DFT results

r2SCAN run on Rb2K4NaMg8Ga8NH2O2F48 in P1 finished: net spin moment = 0.00 Bohr magnetons per atom
r2SCAN run on PdPt2Au in P4/nmm finished: net spin moment = 0.00 Bohr magnetons per atom
r2SCAN+rVV10 run on Bi2PoTeSe in R-3m finished: net spin moment = 0.00 Bohr magnetons per atom
r2SCAN run on Mg3MoN4 in P21/m finished: net spin moment = 0.00 Bohr magnetons per atom
r2SCAN+rVV10 run on Ni3PdSb3 in Pbcm finished: net spin moment = 0.00 Bohr magnetons per atom
r2SCAN+rVV10 run on SiAs2S5 in P2/c finished: net spin moment = 0.00 Bohr magnetons per atom
HSE06+D3 run on PdTe6O13 in R-3 finished: net spin moment = 0.00 Bohr magnetons per atom
r2SCAN run on MgAl2O4 in R3m finished: net spin moment = 0.00 Bohr magnetons per atom
r2SCAN+rVV10 run on dry ice (CO2) finished: net spin moment = 0.00 Bohr magnetons per atom
r2SCAN run on MnRuCuAl2 in I4mm finished: net spin moment = 0.00 Bohr magnetons per atom
r2SCAN+rVV10 run on Ba2Sb2Te3 in R-3m finished: net spin moment = 0.00 Bohr magnetons per atom
r2SCAN+rVV10 run on ZnIr2S5 in C2/m finished: net spin moment = 0.00 Bohr magnetons per atom
r2SCAN run on Al6ON3 in C2/m finished: net spin moment = 0.00 Bohr magnetons per atom
r2SCAN run on Rb2GeF6 in P4/mmm finished: net spin moment = 0.00 Bohr magnetons per atom
r2SCAN run on Al3C in P21/c finished: net spin moment = 0.00 Bohr magnetons per atom
r2SCAN+U run on SrCoO(AsO4) in C2/c finished: net spin moment = 0.00 Bohr magnetons per atom
r2SCAN run on Ca2Cu2O5 in C2/c finished: net spin moment = 0.00 Bohr magnetons per atom
r2SCAN run on Nb2B3S in P-3m1 finished: net spin moment = 0.00 Bohr magnetons per atom
r2SCAN run on Mg5B4 in Immm finished: net spin moment = 0.00 Bohr magnetons per atom
r2SCAN run on Fe2Co3Si in P-3m1 finished: net spin moment = 1.82 Bohr magnetons per atom
r2SCAN run on cubic K3AlF6 finished: net spin moment = 0.00 Bohr magnetons per atom
r2SCAN+rVV10 run on Ge2Bi5 in Imma finished: net spin moment = 0.00 Bohr magnetons per atom
r2SCAN run on Hf2Ir6B in Fm-3m finished: net spin moment = 0.00 Bohr magnetons per atom
r2SCAN run on MgAl2SiO6 in P2/c finished: net spin moment = 0.00 Bohr magnetons per atom